Simulation summary

Calculations on WFe4Be2Si (space group I4/mcm) with r2SCAN yield an average volume per atom of 11.4 Å^3/atom.